First-principles data

r²SCAN run on Si-terminated fluorite NiSi2(111) / 7 atomic planes of N-terminated rock-salt TaN(111) / Si-terminated fluorite NiSi2(111) junction, stack listed bottom to top, 3:4:3 surface unit cells, maximum strain 3%, twist between close-packed rows of successive crystals 30° then 30°, leads aligned (remark: an idealized interface) finished: net QTAIM charge per unit area of the lower NiSi2 = 7.6 e/nm², net charge per unit area of the TaN from Bader analysis = -15.1 e/nm², Bader-partitioned net charge per unit area of the upper NiSi2 = 7.6 e/nm²